Calculated properties

Task: estimate the HSE06 result for a Co dopant on a Ti site in rutile titania (charge +2, spin 3/2, about Cs symmetry, nucleus: O with 3 Ti at 1.87 to 2.14 Å, 2.72 Å from the atom with the most spin) (remark: a lower, rearranged state exists).
Answer: atomic p spin population ρ_p (PAW sphere) 0.046 electrons

Q: What does PBEsol ΔSCF on r2SCAN+rVV10 geometries give for a surface O atom (bonded to Zn, and to Zn of the adsorbate; accepting an H bond from O; 0.7 Å above the adsorbate-free surface's top heavy atom) beside the adsorbed product of the step O-ZnEt* + H2O2 → O-Zn(OEt)* + H2O (earlier: ZnEt2 binds at O-H and loses Et as C2H6) on hydroxylated (0001) slab of wurtzite ZnO (bridging OH: 5.6 nm⁻²) (coverage 0.92 per nm²) (remark: its lab check passed, but had no case like this; the slab has an unscreened polarization field; the slab's own field lowers the top's lines by roughly 0.2 eV against the substrate's; the product may have lower forms)?
A: The BE(O 1s) relative to E_vac of the surface prior to adsorption (single-line experimental calibration) is 531.90 eV and the oxygen 1s core-electron binding energy shift (ΔCEBE) from the same level in the substrate is -1.62 eV.

Task: estimate the RPBE on r2SCAN+rVV10 geometries result for a shorted capacitor of wurtzite Zn0.67Mg0.33O (0001) between W-ended WN(0001) electrodes (8 cation planes thick, ordered alloy with zigzag chains of the rarer cation, NiAs-type WN strained to fit the film, single domain) (remark: the same calculation in r2SCAN+rVV10 missed its lab check; an interface reacted; carriers spilled into the film in r2SCAN+rVV10, so barriers and fields reflect a pinned band edge, not the interface; includes any change in the interface's bonding).
Answer: ferroelectric modulation of the electron barrier height (polarisation away from minus towards the electrode) 0.17 eV

Task: estimate the ωB97X-D3(BJ) result for gaseous Hf(GeH3)(NMe2)3⁻ (doublet, anion of: tris(dimethylamido)(germyl)hafnium) (remark: the ion is at best metastable).
Answer: largest angle subtended at Hf by two N atoms 119 deg

Q: What does TASK give for O_i near the SiO2/4H-SiC(1-100) interface (4.7 Å into the amorphous SiO2 from interface 2, bonded to 1 O + 1 Si at charge 0, bonded to 2 Si at charge -2) (remark: one site in one model; the same calculation in HSE06 missed its lab check)?
A: The 0/-1 CTL referenced to the 4H-SiC VBM is 0.73 eV and the -1/-2 CTL referenced to the 4H-SiC VBM is 1.08 eV.

Q: What does harmonic transition-state theory on r2SCAN+rVV10//rev-vdW-DF2 give for CH3OH* dissociation to CH2OH* + H* on Cl/Ir(111) with 7.8 Cl atoms/nm² (1.03 nm² cell) (remark: the same calculation in rev-vdW-DF2 missed its lab check on clean surfaces' barriers; the barrier may be too high, as the path starts above the reactants' lowest state; the layer rearranges into a higher form than its reference, and a lower one may exist; the search may have missed a lower arrangement of the layer)?
A: The log10 of the reactive sticking coefficient at 300 °C, neglecting site blocking by the layer is -6.7.

Task: estimate the rev-vdW-DF2 result for a 6-layer stack of BN in Ab Ca Bc Ca Ab Bc stacking (sites lettered from the bottom, anions in capitals) (remark: not checked against measurements).
Answer: valence band maximum with respect to the top-surface vacuum level -5.672 eV and CBM energy referenced to the top-surface vacuum level -1.603 eV

Task: estimate the r²SCAN result for an O vacancy with added 2 F near the interface of SiO2 on relaxed Si0.25Ge0.75(001) (0.0 Å into the amorphous SiO2 from interface 1) (remark: one site in one model; not checked against measurements).
Answer: binding energy (positive if bound) relative to 2 separate atoms of interstitial F 8.6 Å into the Si0.25Ge0.75 (Fermi level at the VBM of Si0.25Ge0.75) 4.62 eV, binding energy (positive if bound) relative to 2 separate atoms of interstitial F 8.6 Å into the Si0.25Ge0.75 (Fermi level at mid-gap of Si0.25Ge0.75) 4.14 eV and binding energy (positive if bound) relative to 2 separate atoms of interstitial F 8.6 Å into the Si0.25Ge0.75 (Fermi level at the CBM of Si0.25Ge0.75) 3.66 eV

Task: estimate the B3LYP-D4/C-PCM with 12 explicit outer waters result for Fe(C2HO4)(H2O)4⁺ (aq) (octahedral, quintet, ligand bound by 2 carboxyl O, protonated at carboxyl O; ligand, in any protonation state: oxalate).
Answer: mean coordination bond length ⟨Fe–O(carboxyl)⟩ 2.178 Å, average Fe–OH₂ bond length 2.150 Å, number of hydrogen bonds donated to outer-sphere water molecules 9 and total number of HBs accepted from the outer solvating waters 5

Task: estimate the rev-vdW-DF2 result for an ordered monolayer of the thiol C6HF5S (R-SH → RS* + ½ H2, R = pentafluorophenyl) on pristine Cu(100) (2.63 molecules per nm², 1 per cell) (remark: this kind of calculation missed its lab check; without the metal adatoms that real thiolates bind).
Answer: molecular layer thickness, taken as the vertical distance from the uncoated surface's top atom to the layer's top atom, H not counted 7.4 Å

Task: estimate the HSE06 ΔSCF on r2SCAN+rVV10 geometries result for an F atom (bonded to Si of the surface; one of 3 alike) of reacted ClF3 (split into Cl (on N) and 3 × F (on Si)) on bare β-Si3N4 (0001) surface (coverage 0.67 per nm²) (remark: its lab check passed, but had no case like this; the surface is metastable, as it has a lower form; other products may be lower).
Answer: BE(F 1s) relative to E_vac of the surface prior to adsorption (single-line experimental calibration) 691.53 eV

Q: What does ωB97X-D3(BJ) give for gaseous Si(OH)3(cyclo[NCHCHCHCH])?
A: The net dipole moment is 1.77 D.

Task: estimate the one-shot HSE06 on r2SCAN+rVV10 orbitals and geometries result for an unsupported (100) nanosheet comprising 6 cationic layers of orthorhombic Pca21-Hf0.5Zr0.5O2 (polar axis c, Hf and Zr in alternate planes, 1×2 cell, bare, doped with 1 Be for Hf and 1 O vacancy per 51 Å² cell, dopants in the second cation layer at the face with the lower vacuum level before doping) (remark: not checked against measurements; the doped film is only metastable; the k-mesh can miss a band edge).
Answer: ionisation energy at the face with the higher vacuum level before doping 8.36 eV, IE at the face with the lower vacuum level in the undoped film 8.43 eV, electron affinity on the side that had the higher vacuum level in the undoped film 3.02 eV, electron affinity on the side that had the lower vacuum level in the undoped film 3.09 eV and calculated electronic band gap (counting any surface states) 5.3 eV

Task: estimate the ωB97M-V//r2SCAN+rVV10 result for the reaction O-H* + GaI3 → O-GaI2* + HI (first ligand exchange) on hydroxylated β-Ga2O3(010) surface (5.8 terminal OH nm⁻², 5.8 bridging OH nm⁻²) (1.37 nm² cell) (remark: not checked against measurements).
Answer: reactant adsorption energy (negative if bound) -1.79 eV, reaction energy after desorption of the gaseous product, relative to the separated reactants -1.10 eV, E(adsorbed products) − E(separated reactants), before desorption -1.08 eV and energy required to desorb the gaseous product -0.02 eV

Q: What does r2SCAN+rVV10 give for the reaction Zn-O-H* + AlMe3 → Zn-O-AlMe2* + CH4 (next cycle's ligand exchange; following O-H* + ZnMe2 → O-ZnMe* + CH4 and then O-ZnMe* + H2O → O-Zn(OH)* + CH4; the grafted Zn is bonded to one O and one OH of the surface) on hydroxylated α-cristobalite SiO2(101) (single silanols, 4.9 OH/nm²) (1.63 nm² cell)?
A: The ZPVE correction to ΔE‡ referenced to the adsorbed reactants is -0.12 eV, the zero-point energy of the transition state relative to that of the isolated reactants is -0.04 eV, the vibrational zero-point contribution to the adsorption energy ΔE_ads in the pre-reaction complex is 0.09 eV and the ΔE_ZPE of reaction, separated products minus separated reactants is 0.07 eV.

Q: What does ωB97M-V/SMD//B3LYP-D4 give for the third transition state in the aqueous cleavage of the Si-O bond of Si(OH)2-O in the ring Si(OH)2O(SiH2O)3 (a cluster model of SiO2) by HF2⁻ with NH4⁺ (3 further explicit waters, etchant at 1 mol/L, its parts already together, associative path; at this point: Si-O breaks)?
A: The Wiberg index of the scissile Si–O bond to the leaving group is 0.24, the IAO atomic charge at the Si centre is 1.94 e and the IAO charge q(O) of the leaving atom is -0.88 e.